Calculated properties

Formula	System	Method	Remark	Thermodynamic charge-state transition energy (+1/0) measured from the valence band top of amorphous Si₃N₄ [eV]
O vacancy near the SiO₂/Si₃N₄ interface	distance to interface 1 = 0.4 Å, in a-SiO₂, Si coordination number 2	HISS	one site in one model; one charge is only metastable; the same calculation in HSE06 missed its lab check	-0.01